Calculated properties

| Compound | System | Functional | Remark | Adsorption energy (negative if bound) [eV] |
|---|---|---|---|---|
| HCl adsorbed on F-bearing α-quartz SiO2(0001) (9.7 F per nm²) | molecularly adsorbed at 0.70 per nm² | CCSD(T)-corrected RPA+rSE//r2SCAN+rVV10 | not checked against measurements | -0.17 |